Simulation summary

Calculations on Bi2ClLaO4 (P4/mmm, tetragonal) with PBEsol+D3(BJ) yield an effective mass of electrons of 0.25 mₑ.
Calculations on demicheleite-(I) (BiIS) (Pnma, orthorhombic) (uniaxial strain ∥ [100]: -3%) with LDA yield an effective mass of electrons of 0.26 mₑ.
Calculations on Hf2NaO6Sc (Pmm2, orthorhombic) (at a pressure of 3 GPa) with PBEsol yield an effective mass of electrons of 0.77 mₑ.
Calculations on AgBeN (P21/c, monoclinic) with PBEsol yield an effective mass of electrons of 0.41 mₑ.
With LDA, we obtain for a sheet of HfZrSe4 (+3% uniaxial strain along a shortest lattice vector, other dimensions held) an effective mass of electrons of 0.29 mₑ.
Calculations on C5GeSi4 (P3m1, trigonal) with GFN1-xTB (tight binding) yield an effective mass of electrons of 0.54 mₑ.
Calculations on Cd2HfZrO6 (I4/m) with vdW-DF-cx yield an effective mass of electrons of 0.27 mₑ.
With PBE, we obtain for O6Pb2SnTi (Pmm2, orthorhombic) ((001) in-plane biaxial strain of -0.8%) an effective mass of electrons of 0.83 mₑ.